DFT results

compound  space group  system  method  lowest zone-center optical phonon frequency (negative if imaginary) [cm⁻¹]
gamma-MoC  P-6m2  -2% biaxial strain in the (0001) plane  PET-OMAD-S (machine-learned potential)  605.8